Calculations on CaGdPtSi3 (Fmmm) with PBE+U yield a maximum site-projected spin moment of 6.910 μ_B.

With PBE+U, we obtain for Cs₄Ni₃ZnF₁₂ (R-3m, #166) a maximum site-projected spin moment of 1.840 μ_B.

With PBE+U, we obtain for AgCrGeO₄ (P6₂22, #180) a maximum site-projected spin moment of 2.930 μ_B.

With r2SCAN meta-GGA, we obtain for BiMnPbO₅ (C2/m, #12) a maximum site-projected spin moment of 1.740 μ_B.

Calculations on LaBiFe₂O₆ (R3, #146) with r2SCAN meta-GGA yield a maximum site-projected spin moment of 3.926 μ_B.

Calculations on V₃Mo₃C₄ (Amm2, #38) with DFT (PBE) yield a maximum site-projected spin moment of 0.000 μ_B.

Calculations on VSn₂S₆ (P-3m1, #164) (+2% biaxial strain in the (0001) plane) with HSE03 yield a maximum site-projected spin moment of 1.161 μ_B.

In the lab, TlMnF3 (Pm-3m) shows an ordered moment of 4.9 μB (cubic perovskite, for Mn, 4.2 K, neutron diffraction). With DFT (PBEsol), we obtain for perovskite TlMnF₃ a maximum site-projected spin moment of 4.477 μ_B.